| crystal | system | theory | remark | QTAIM charge of Na at the equilibrium position [e] | Bader volume of Na at rest [Å³] | magnetic moment on Na at its relaxed site [μ_B] | first-neighbour distance of the Na atom at its local energy minimum [Å] |
|---|---|---|---|---|---|---|---|
| additional sodium atom in the amorphous TiB$_{2}$ matrix | inserted into the largest voids, then relaxed, average over sites | r²SCAN | a learned potential made the glass | 0.77 | 6.9 | 0 | 2.34 |